Calculated properties

Within r2SCAN meta-GGA, orthorhombic cadmium diphosphide is found to have an electron effective mass along the c axis of 0.49 m0, an electron effective mass along [010] of 0.63 m0 and a m_e* along a of 1.0 m0.
ReTe2 (rhenium ditelluride) (space group P-1) was studied in r²SCAN+rVV10, where its electron effective mass m_e* at 10° to [1−10] equals 0.71 m0, its electron effective mass m_e* at 11° to [110] equals 1.1 m0 and its effective electron mass at 5° to the ab-plane normal equals 1.9 m0.
Within r2SCAN meta-GGA, Bi3B7O12 (space group P-1) is found to have a m_e* at 7° from b of 0.57 m0, an electron effective mass m_e* at 18° to [10−1] of 0.87 m0 and an electron effective mass m_e* at 10° to [101] of 1.2 m0.
Within r²SCAN+rVV10, rubidium silver protactinium telluride (Rb2Ag2PaTe4) (space group C2/m) is found to have an electron effective mass along [010] of 4.2 m0, an electron effective mass in a direction tilted 15 degrees from the c axis of 4.7 m0 and an effective mass of conduction electrons along a direction inclined 15° to the reciprocal lattice vector a* of 29 m0.
Within r²SCAN+rVV10, RbSrPSe4 (space group P21/m) is found to have an electron effective mass along [010] of 0.50 m0, an electron effective mass along the c axis of 0.83 m0 and an electron effective mass m* parallel to the reciprocal axis a* of 1.2 m0.
CuIn2AsTe2 (space group I-4m2) was studied in r²SCAN+rVV10, where its effective mass of electrons in the (001) plane equals 0.033 m0 and its electron effective mass along the c axis equals 0.037 m0.
Within r²SCAN+rVV10, KTlIn2Cl4 (space group P2/m) is found to have an electron effective mass along [010] of 0.27 m0, a [101]-direction electron mass of 0.34 m0 and a [10−1]-direction electron mass of 0.89 m0.
radium strontium hydride (Ra4SrH10) (space group R-3m) was studied in r2SCAN meta-GGA, where its effective mass of electrons in the (001) plane equals 0.47 m0 and its electron effective mass along the c axis equals 0.56 m0.